Computed values

## InGa5AsP2Sb3 in Cm
hybrid DFT (HSE06) results
remark: doubtful: it includes the strain energy of another functional's geometry
alloy formation enthalpy from the Cm parent compounds InGa₅As₃Sb₃ and InGa₅P₃Sb₃: -0.530 meV/atom